DFT results

With RPBE, we obtain for Ru substituting for Co in TiCoNiSi6 (P3m1) (1 in 4) a density of states within about 0.4 eV of the Fermi level of 0.330 states/eV per atom.